First-principles data

formula, case, theory, remark, ⁶⁷Zn C_Q [MHz], quadrupole asymmetry parameter η
"InGaZnO₄ (amorphous, low density, 5.24 g/cm³)", "Zn atom (bonded to 4 O; 3.44 Å from the defect) at interstitial H (charge -1; as H on metal; nearest metals Zn at 1.6 Å, Zn at 1.7 Å, In at 3.3 Å, Zn at 3.4 Å and Zn at 3.4 Å)", DFT-r2SCAN, such values missed their lab check; a learned potential made the glass; usually not the lowest form at this charge, -18.2, 0.65